Calculated properties

SnO (tin monoxide) (Pmn2$_1$, no. 31), 2D sheet, 4L | LDA | energy of cleavage 0.30 J/m2
HfNBr (hafnium nitride bromide) (Pmmn, no. 59), 2D sheet, 2L | PBE+D3(BJ) | energy of cleavage 0.26 J/m2
Sn$_2$TaS$_3$Se$_3$ (Cm, no. 8), 2D sheet, 1 layer thick | PBE+D3(BJ) | energy of cleavage 0.38 J/m2
MoW$_2$S$_5$Te (Cm, no. 8), 2D sheet, 2L | PBE+D3(BJ) | energy of cleavage 0.58 J/m2